DFT results

Calculations on Y5TiN4 (C2/m) with r2SCAN, with faces that a learned potential relaxed and DFT didn't yield a nanoparticle formation energy ΔE_f at a size of 5 nm, using slab models relaxed only with a machine-learned interatomic potential of -1.236 eV per atom.
Calculations on Ba8Nb7O24 (P3m1) with r2SCAN, with faces that a learned potential relaxed and DFT didn't yield a nanoparticle formation energy ΔE_f at a size of 5 nm, using slab models relaxed only with a machine-learned interatomic potential of -3.028 eV per atom.
Calculations on MoNb5 (C2/m) with r2SCAN+rVV10, with faces that a learned potential relaxed and DFT didn't yield a nanoparticle formation energy ΔE_f at a size of 5 nm, using slab models relaxed only with a machine-learned interatomic potential of 0.333 eV per atom.
Calculations on BCuF5 (C2/c) with r2SCAN, with faces that a learned potential relaxed and DFT didn't yield a nanoparticle formation energy ΔE_f at a size of 5 nm, using slab models relaxed only with a machine-learned interatomic potential of -2.499 eV per atom.
Calculations on CeMgPd (P-62m) with r2SCAN+rVV10, with faces that a learned potential relaxed and DFT didn't yield a nanoparticle formation energy ΔE_f at a size of 5 nm, using slab models relaxed only with a machine-learned interatomic potential of -0.354 eV per atom.
Calculations on Sc2Te (Pnma) with r2SCAN+rVV10, with faces that a learned potential relaxed and DFT didn't yield a nanoparticle formation energy ΔE_f at a size of 5 nm, using slab models relaxed only with a machine-learned interatomic potential of -0.741 eV per atom.
Calculations on monoclinic O4WZn with r2SCAN, with faces that a learned potential relaxed and DFT didn't yield a nanoparticle formation energy ΔE_f at a size of 5 nm, using slab models relaxed only with a machine-learned interatomic potential of -2.065 eV per atom.
Calculations on CdCu2GeTe4 (I-42m) with r2SCAN+rVV10, with faces that a learned potential relaxed and DFT didn't yield a nanoparticle formation energy ΔE_f at a size of 5 nm, using slab models relaxed only with a machine-learned interatomic potential of -0.088 eV per atom.
Calculations on Ca2CrNbO6 (P21/c) with r2SCAN, with faces that a learned potential relaxed and DFT didn't yield a nanoparticle formation energy ΔE_f at a size of 5 nm, using slab models relaxed only with a machine-learned interatomic potential of -2.929 eV per atom.
Calculations on RhTa3S6 (P6322) with r2SCAN+rVV10, with faces that a learned potential relaxed and DFT didn't yield a nanoparticle formation energy ΔE_f at a size of 5 nm, using slab models relaxed only with a machine-learned interatomic potential of -0.981 eV per atom.
With r2SCAN, with faces that a learned potential relaxed and DFT didn't, we obtain for B2InO6Y (R-3) a nanoparticle formation energy ΔE_f at a size of 5 nm, using slab models relaxed only with a machine-learned interatomic potential of -2.714 eV per atom.
Calculations on CoMn2O4 (I41/amd) with r2SCAN+U, with faces that a learned potential relaxed and DFT didn't yield a nanoparticle formation energy ΔE_f at a size of 5 nm, using slab models relaxed only with a machine-learned interatomic potential of -1.720 eV per atom.
Calculations on Al4Cu7Ga (C2/m) with r2SCAN, with faces that a learned potential relaxed and DFT didn't yield a nanoparticle formation energy ΔE_f at a size of 5 nm, using slab models relaxed only with a machine-learned interatomic potential of 0.009 eV per atom.
Calculations on AuCd5 (P-62m) (face: (0 0 1)) with r2SCAN, with faces that a learned potential relaxed and DFT didn't yield a nanoparticle formation energy ΔE_f at a size of 5 nm, using slab models relaxed only with a machine-learned interatomic potential of 0.059 eV per atom.
Calculations on Bi2O6S (C2/c) with r2SCAN, with faces that a learned potential relaxed and DFT didn't yield a nanoparticle formation energy ΔE_f at a size of 5 nm, using slab models relaxed only with a machine-learned interatomic potential of -1.419 eV per atom.
Calculations on Bi2GeO5 (Cmc21) (face: (1 0 0)) with r2SCAN+rVV10, with faces that a learned potential relaxed and DFT didn't yield a nanoparticle formation energy ΔE_f at a size of 5 nm, using slab models relaxed only with a machine-learned interatomic potential of -1.489 eV per atom.
Calculations on Na4Se4Zr (P42/nmc) (face: (0 0 1)) with r2SCAN+rVV10, with faces that a learned potential relaxed and DFT didn't yield a nanoparticle formation energy ΔE_f at a size of 5 nm, using slab models relaxed only with a machine-learned interatomic potential of -1.287 eV per atom.
Calculations on B3V2 (Cmcm) with r2SCAN, with faces that a learned potential relaxed and DFT didn't yield a nanoparticle formation energy ΔE_f at a size of 5 nm, using slab models relaxed only with a machine-learned interatomic potential of -0.622 eV per atom.
With r2SCAN, with faces that a learned potential relaxed and DFT didn't, we obtain for N9OSi5Y3 (Pbcm) a nanoparticle formation energy ΔE_f at a size of 5 nm, using slab models relaxed only with a machine-learned interatomic potential of -1.542 eV per atom.
Calculations on Ca5In3 (I4/mcm) with r2SCAN, with faces that a learned potential relaxed and DFT didn't yield a nanoparticle formation energy ΔE_f at a size of 5 nm, using slab models relaxed only with a machine-learned interatomic potential of -0.291 eV per atom.
With r2SCAN, with faces that a learned potential relaxed and DFT didn't, we obtain for KSnO(AsO4) (Pna21) a nanoparticle formation energy ΔE_f at a size of 5 nm, using slab models relaxed only with a machine-learned interatomic potential of -1.645 eV per atom.
With r2SCAN, with faces that a learned potential relaxed and DFT didn't, we obtain for AlLuO3 (Pnma) a nanoparticle formation energy ΔE_f at a size of 5 nm, using slab models relaxed only with a machine-learned interatomic potential of -3.456 eV per atom.
With r2SCAN, with faces that a learned potential relaxed and DFT didn't, we obtain for CGa2LuMn2 (P4/mmm) a nanoparticle formation energy ΔE_f at a size of 5 nm, using slab models relaxed only with a machine-learned interatomic potential of -0.150 eV per atom.
Calculations on Ba2VS4 (Pnma) with r2SCAN, with faces that a learned potential relaxed and DFT didn't yield a nanoparticle formation energy ΔE_f at a size of 5 nm, using slab models relaxed only with a machine-learned interatomic potential of -1.786 eV per atom.